Calculated properties

BLYP predicts that WHfO4 (Pc) (remark: doubtful: the average over energy may be far from the value at the Fermi level itself, and can even change the other way) has a density of electronic states g(E) within roughly 0.4 eV on either side of the Fermi level of 0.358 states/eV per atom.
HSEsol predicts that In7P5As2 (C2) (C2 order with 48% unlike pairs) has a calculated lowest direct bandgap of 0.965 eV.